Calculated properties

Calculations on the TbN(100)/AgAlTe2(110) heterojunction with r²SCAN+rVV10 with HSE06 band edges (remark: 4f levels left out) yield a valence band offset of TbN with respect to AgAlTe2 of -0.0813 eV and a conduction band offset of TbN with respect to AgAlTe2 of -1.31 eV.
Calculations on Tl(10-10)/1L-Sb2Te3 with r²SCAN+rVV10 yield an unrelaxed work of separation W_sep of 0.468 J m-2, an interfacial spacing of 2.83 Å, a contact work function of 3.68 eV and a ΔE_vac on adding the sheet of 0.506 eV.
With HSE06+SOC, we obtain for ZnS0.5Te0.5/In0.625Al0.375P on GaAs0.71P0.29(110) (remark: this method failed a lab check: barrier for electrons) a conduction band offset of In0.625Al0.375P with respect to ZnS0.5Te0.5 of -0.456 eV.
Calculations on P63/mmc Ti(10-10) on Pnnm RuSb2(010) with r²SCAN+rVV10 yield a minimum interfacial distance of 2.54 Å and an interface dipole potential of -0.668 eV.